{"compound": "surface reaction Mo(C2H5)I3_ads → MoI3_ads + C2H5_ads over Mo(110)", "method": "optB88-vdW//rev-vdW-DF2", "remark": "the same calculation in rev-vdW-DF2 missed its lab check; the barrier may be too low, as DFT didn't follow the whole path", "activation barrier relative to the adsorbed reactant [eV]": 0.32}
{"compound": "monoclinic HfO2", "space_group": "P21/c", "system": "interstitial O, net spin 1 μB at charge +1 and 0 μB at charge 0", "method": "DD-r²SCAN", "mass-weighted structural difference ΔQ = (Σ mi ΔR_i²)^½ between charge states +1 and 0 [amu^½ Å]": 6.24, "maximum atomic displacement between charge states +1 and 0 [angstrom]": 0.86}
{"compound": "β-trisilicon tetranitride", "space_group": "P63/m, no. 176", "system": "O_i–Si_N complex, ground-state configuration in each charge state", "method": "HSE06", "remark": "not checked against measurements", "Fermi level above EV at which the stable charge state changes between -1 and -3, for a hydrostatic volume change of -1.5% [eV]": 4.769, "Fermi level above EV at which the stable charge state changes between -1 and -3, for a hydrostatic volume change of +1.5% [eV]": 4.911, "Fermi level above EV at which the stable charge state changes between -1 and -3, with -2% biaxial strain in the (001) plane [eV]": 4.663, "Fermi level above EV at which the stable charge state changes between -1 and -3, with +2% biaxial strain in the (001) plane [eV]": 4.966, "Fermi level above EV at which the stable charge state changes between -1 and -3, for the lowest-energy defect orientation at -1% strain under uniaxial stress along [100] [eV]": 4.747, "Fermi level above EV at which the stable charge state changes between -1 and -3, for the lowest-energy defect orientation at +1% strain under uniaxial stress along [100] [eV]": 4.778}
{"compound": "TaCl5 adsorbed on bare Cu(111)", "system": "coverage 1.14 per nm², intact", "method": "rev-vdW-DF2", "remark": "the same calculation in r2SCAN+rVV10 missed its lab check", "adsorption energy E_ads (negative = exothermic) [eV]": -1.10}